Computed values

r²SCAN+U+rVV10 run on infinite-layer LaNiO2 finished: crystal density = 7.27 g cm⁻³, ΔE vs. competing phases = 222 meV per atom, electronic density of states at the Fermi level N(E_F) = 0.11 per eV per atom
r²SCAN+rVV10 run on LiIn2AlCl6 [P-3m1, trigonal] finished: crystal density = 3.32 g cm⁻³, ΔE vs. competing phases = 20 meV per atom, atomisation energy per atom = 3.43 eV/atom
r²SCAN+rVV10 run on wolframite-type MnReO4 (remark: the magnetic order is undecided) finished: maximum on-site magnetic moment = 3.96 Bohr magnetons, saturation magnetic polarisation J_s = 0.71 T, absolute value of the spin polarization at E_F = 100 %, energy of the lowest non-ferromagnetic order relative to the ferromagnetic state = 0.0 meV per magnetic atom
r²SCAN+U+rVV10 run on MnTcBr6 [P312, trigonal] finished: formation energy from the elements = -0.84 eV/atom
r²SCAN run on CsIn5S8 [C2/m, monoclinic] finished: crystal density = 4.68 g cm⁻³, ΔE vs. competing phases = 1 meV per atom, atomisation energy per atom = 3.49 eV/atom
HSE06 run on BaIn2P2 [P63/mmc, hexagonal] finished: calculated smallest direct band-gap energy E_g,dir = 0.71 eV
r²SCAN with independent particles and G0W0's gap run on potassium amide (KNH2) [P21/m, monoclinic], gap: G0W0, wavelength: 589, thickness: 500 finished: difference in optical absorption threshold between polarizations = 1.17 eV, α at λ = 589 nm = 0.00 per μm, ε_∞ (IPA) = 2.34, V_d = 47.7
PBE0 run on SrLa2Ga2O7 [I4/mmm, tetragonal] finished: calculated band-gap energy = 3.21 eV
r²SCAN+rVV10 run on Cu2SnTe3 [Cc, monoclinic] finished: net magnetic moment μ = 0.00 μB/atom
r²SCAN+rVV10 run on K3PaSe4 [Cmcm, orthorhombic] (remark: the crystal is unstable) finished: reaction energy for release of solid selenium = -0.13 eV per Se atom
r²SCAN run on Na2MnF4 [P-3, trigonal] finished: formation energy from the elements = -2.90 eV/atom
r²SCAN+rVV10 run on TlBiPo2 [R-3m, rhombohedral] finished: shear modulus G = 19 GPa, modulus of elasticity in tension = 48 GPa
r²SCAN run on HoNiGe [Pnma, orthorhombic] finished: formation energy from the elements = -0.85 eV/atom
PBE run on L10 MnRh [P4/mmm, tetragonal] finished: formation energy from the elements = -0.24 eV/atom
PBE run on BaB2O3F2 [R32, rhombohedral] finished: net magnetic moment μ = 0.00 μB/atom
HSE06 run on CoSbSe2S [Pnma, orthorhombic] finished: calculated band-gap energy = 0.94 eV
r²SCAN run on CuMn2Se4 [Fd-3m] finished: maximum on-site magnetic moment = 3.74 Bohr magnetons, saturation magnetic polarisation J_s = 0.57 T, absolute value of the spin polarization at E_F = 97 %, energy of the lowest non-ferromagnetic order relative to the ferromagnetic state = 60 meV per magnetic atom
PBEsol run on ZnVO3 [Cmcm, orthorhombic] finished: formation energy from the elements = -2.01 eV/atom
r²SCAN+rVV10 run on KAuTe [Pmma] finished: crystal density = 6.13 g cm⁻³, atomisation energy per atom = 3.13 eV/atom
r²SCAN+U run on TlCo2F6 [Imma] finished: maximum on-site magnetic moment = 3.13 Bohr magnetons, saturation magnetic polarisation J_s = 0.09 T, energy of the lowest non-ferromagnetic order relative to the ferromagnetic state = -40 meV per magnetic atom
r²SCAN run on ordered MgTe0.2Se0.6S0.2 [P1, triclinic] finished: r2SCAN high-frequency relative permittivity = 4.36
PBE run on MnOsAs [P-62m, hexagonal] finished: volume = 14.9 Å³ per atom
PBE run on Zr2Ir2Sn [P4/mbm, tetragonal] finished: volume = 19.3 Å³ per atom
HSE06 run on Sr(OH)2·H2O [Pmc21, orthorhombic] finished: calculated band-gap energy = 6.33 eV